compound; space group; case; functional; result
TiSi2O6; C2, no. 5; +3.6% [010] uniaxial strain; MACE-MPA-0 (machine-learned potential); volume per atom 15.7 Å^3/atom
Co2NiSi2; R3m, no. 160; -; DFT (PBEsol); theoretical band-gap energy 0.00 eV
Pd3Ni3Ag2AuIn6; R3, no. 146; -; r²SCAN+rVV10; near-Fermi-level density of states (DOS, window half-width ≈ 0.4 eV) 0.470 states/eV per atom
MnFePtNi9; P4mm, no. 99; -1.2% (001) biaxial strain; DFT (PBEsol); "cell length a 3.494 angstrom; unit-cell parameter c 10.74 angstrom; D_calc 10.56 g/cm³; nearest-neighbor distance averaged over all atoms 2.462 angstrom; min. Ni–1NN distance 2.452 angstrom; longest Ni bond length in the first coordination shell 2.565 angstrom"